{"formula": "CrCu7", "sg": "Fm-3m, No. 225", "xc": "r²SCAN", "net magnetic moment μ [μB per atom]": 0.53}
{"formula": "Ba2WCuO6", "sg": "I4/mmm, No. 139", "case": "+2% (001) biaxial strain", "xc": "BEEF-vdW", "net magnetic moment μ [μB per atom]": 0.10}
{"formula": "Fe2Si", "sg": "P-3m1, No. 164", "case": "under uniaxial strain of +1.6% in the [0001] direction", "xc": "r²SCAN", "remark": "doubtful", "net magnetic moment μ [μB per atom]": 0.67}
{"formula": "V2MoSe6", "sg": "P-6m2, No. 187", "xc": "r²SCAN+rVV10", "net magnetic moment μ [μB per atom]": 0.22}
{"formula": "B2 CoSi", "case": "ferromagnetic order", "xc": "HSE", "net magnetic moment μ [μB per atom]": 0.47}
{"formula": "SrVF6", "sg": "R-3m, No. 166", "xc": "DFT-LDA", "net magnetic moment μ [μB per atom]": 0.12}
{"formula": "B19 TiAu martensite", "case": "under uniaxial strain of +0.75% in the [010] direction", "xc": "GGA-PBEsol", "net magnetic moment μ [μB per atom]": 0.27}
{"formula": "Cr3Rh13", "sg": "Amm2, No. 38", "xc": "WC", "net magnetic moment μ [μB per atom]": 0.20}
{"formula": "Mn2RuZnC", "sg": "P4/mmm, No. 123", "xc": "DFT-LDA", "remark": "not the ground state", "net magnetic moment μ [μB per atom]": 0.68}
{"formula": "CuCoRhF6", "sg": "P312", "xc": "HSE", "net magnetic moment μ [μB per atom]": 0.33}
{"formula": "Fe4CoNi2", "sg": "Fmm2, No. 42", "case": "ε_biax = +3% in the (001) plane, all other strains zero", "xc": "GGA-PBEsol", "net magnetic moment μ [μB per atom]": 1.89}
{"formula": "MnNb2O6", "sg": "P42/mnm", "case": "on the lattice of CuNb2O6", "xc": "HSE12", "net magnetic moment μ [μB per atom]": 0.56}
{"formula": "Mo3Se4", "sg": "R-3m, No. 166", "xc": "PBEsol+SOC", "remark": "not the ground state; doubtful: a missing or small moment may come from starting with too little spin, or none", "net magnetic moment μ [μB per atom]": 0.23}
{"formula": "HfRhCoGa", "sg": "F-43m", "case": "+3.6% shear strain between [110] and [001]", "xc": "r²SCAN", "net magnetic moment μ [μB per atom]": 0.25}
{"formula": "Pt3Ni4Cu", "sg": "I4/mmm, No. 139", "case": "at 15 GPa", "xc": "GGA-PBEsol", "remark": "doubtful", "net magnetic moment μ [μB per atom]": 0.23}
{"formula": "Ba2Cr4As4N", "sg": "Pmmm, No. 47", "case": "ferromagnetic order", "xc": "r²SCAN", "net magnetic moment μ [μB per atom]": 0.96}